LaMoN3 [#26] (ε_[010] = -0.8%, uniaxial) was studied in r²SCAN, where its distance from Mo to its farthest first-shell neighbor equals 2.013 Å.